DFT results

When NbVO₅ (Cm, No. 8) is calculated with mBJ, the harmonic average of the effective mass of holes over crystal directions is 2.584 m₀.